- C17H21NO [P-1]: r2SCAN+rVV10 distance to the convex hull 106 meV per atom, crystal binding energy relative to isolated atoms 4.83 eV per atom, density 1.33 g/cm³
- LiVMoO4Cl [P2_1/m, No. 11]: r2SCAN+U shifted to the HSE06 gap index of refraction at 589 nm along a principal axis tilted 8° from a 2.14, 589 nm index of refraction with vibration direction nearly normal to (001) 3.01, refractive index at 589 nm for light polarized along b 3.45